Calculated properties

compound & system & method & remark & d_O-Si [Å] \\
\hline
CH$_3$-terminated amorphous SiO$_2$ (4.1 Si-CH$_3$ nm⁻²) & surface O atom (bonded to 2 Si; 2.8 Å below the adsorbate-free surface's top heavy atom) beside reacted RuO4 (turned into CH3O4Ru (with CH3 from the slab, on Si)), coverage = 0.69/nm2 & r2SCAN+rVV10 & one small patch, and a learned potential made the glass; other products may be lower & 1.61 \\